Calculated properties

| Crystal | Symmetry | System | Theory | Result |
|---|---|---|---|---|
| SnMg2O4 | C2/m | - | LDA | CBM effective mass 0.29 m_0 |
| Ti2RuNi2Si5 | I4mm | I4mm order with 56% unlike pairs | r²SCAN | average volume per atom 12.7 Å³/atom |
| Zr3MgO | Cmcm | - | r²SCAN+rVV10 | average volume per atom 18.4 Å³/atom |
| Au2Ag6Bi | Immm | - | r²SCAN | unit cell dimension a 3.093 Å; b lattice parameter 8.895 Å; unit cell dimension c 12.31 Å; theoretical density 12.26 g cm⁻³; mean NN distance 2.854 Å; shortest Au–X distance (X in the first shell) 2.914 Å |
| In4NPAs2 | P3m1 | at 1 GPa | PET-MAD-S 1.6 (machine-learned potential) | average volume per atom 23.9 Å³/atom |
| V2NbTaPbO11 | R3m | +2% biaxial strain in the (0001) plane | PET-MAD-S 1.6 (machine-learned potential) | average volume per atom 15.7 Å³/atom |
| Au3AgIn3Sn2 | C2221 | - | r²SCAN | theoretical density 10.07 g cm⁻³; mean NN distance 2.799 Å; unit cell dimension a 6.594 Å; b lattice parameter 19.41 Å; unit cell dimension c 6.597 Å |
| SnSbSe2 | P2_1/m | -1% biaxial strain in the (001) plane | SevenNet-l3i5 (machine-learned potential) | average volume per atom 28.4 Å³/atom |